Computed values

- BiLi$_2$RbCl$_6$ in R-3: SCAN+rVV10 formation energy per atom -1.76 eV/atom